First-principles data

| Formula | Method | Remark | ΔE of reaction with adsorbates at infinite separation [eV] |
|---|---|---|---|
| dissociation of adsorbed C$_{2}$H$_{4}$ into adsorbed CH$_{2}$CH and H on Ru(10$\bar{1}$5) | r2SCAN+rVV10//rev-vdW-DF2 | not checked against measurements | -0.17 |